Simulation summary

## Ba2CaOsO6 in Fm-3m
r2SCAN results
magnetic moment per atom: 0.2 μ_B/atom

## orthorhombic Cl6PuRb2 in Cmc21, No. 36
r²SCAN+U results
magnetic moment per atom: 0.4 μ_B/atom

## monoclinic BaGaSr3 in C2/m, No. 12
r2SCAN results
magnetic moment per atom: 0.0 μ_B/atom

## rhombohedral BrFINp in R3m, No. 160
r²SCAN+rVV10 results
magnetic moment per atom: 1.0 μ_B/atom

## tetragonal Ni4P2V in P42/mnm, No. 136
r2SCAN results
magnetic moment per atom: 0.0 μ_B/atom

## Co(OH)2 in C2/m
r²SCAN+U+rVV10 results
magnetic moment per atom: 0.0 μ_B/atom

## orthorhombic FeGe2Mn3 in Ibam, No. 72
r2SCAN results
magnetic moment per atom: 0.0 μ_B/atom

## tetragonal B2Fe5TaZr2 in P4/mbm, No. 127
r2SCAN results
magnetic moment per atom: 0.0 μ_B/atom

## orthorhombic InLa4OSn in Cmcm, No. 63
r2SCAN results
magnetic moment per atom: 0.1 μ_B/atom

## Li5CuF8 in R-3m
r2SCAN results
magnetic moment per atom: 0.0 μ_B/atom

## monoclinic AcNp3O12Rb4 in C2/m, No. 12
r²SCAN+U results
magnetic moment per atom: 0.0 μ_B/atom

## LiBiNiF6 in P42nm
r²SCAN+U results
magnetic moment per atom: 0.0 μ_B/atom